Computed values

GGA-PBEsol predicts that the band of the C-C stretch of CH bonded to two C and Ru (mixed with the bend of CH bonded to two C and Ru; the higher in wavenumber of 2 such; 2 modes per cell) at the reacting site before the step O-Ru(C5H5)* + H2O → O-Ru(OH)* + CpH (earlier: RuCp2 binds at O-H and loses Cp as CpH) on low-cristobalite SiO2(101) (single-silanol coverage: 4.9 nm⁻²) (1.6 nm² cell) (remark: not checked against measurements) has a per-cell infrared absorption intensity for light polarized normal to the surface of 0.4 km/mol.
r²SCAN+rVV10 gives the band of the Hf-N stretch of N bonded to two C and Hf (mixed with the rock of CH3 bonded to N; symmetric N-C stretch of CH3 bonded to N; 2 modes per cell) at the reacting site after the step Si-H* + HfCp(NMe2)3 → Si-Hf(C5H5)(NMe2)2* + HNMe2 on Si(100)-(2×1)-H phase with all dimers doubly occupied as H–Si–Si–H (1.2 nm² cell) (remark: not checked against measurements; the product may have lower forms) a per-cell infrared absorption intensity for light polarized normal to the surface of 0.6 km/mol.